DFT results

Na2CrO4·4H2O (P21/c), (001) surface, ending in half a plane of Na over H, O, O, H, NaOH, O2H2, OH, H, H, 2 O, Cr, Cr, 2 O, H, H, OH, O2H2, NaOH, H, O, O, H, 2 Na and H
functional: r²SCAN
surface energy: 0.29 J m⁻²

Ni3S8Ta2(1 0 0) surface (Pbam), outermost layer S, subsurface Ni, S, S, Ta and S
functional: r²SCAN
out-of-plane displacement of outer sulfur atoms (positive away from the slab centre): 0.02 Å

InGaAs2, Cr migration by the interstitial mechanism, ordered zinc-blende, charge +1, unpaired electrons: 5
functional: RPA+ on HSE06's orbitals
remark: The program warned of gap_may_close
migration energy within the (0 0 1) plane: 0.41 eV

AlGaO3 (Pna2_1), O self-interstitial (O_i)
functional: HSE06
remark: further charges may be stable
transition level ε(0/2-) measured from the VBM: 3.52 eV
transition level ε(0/2-) measured down from the CBM: 1.77 eV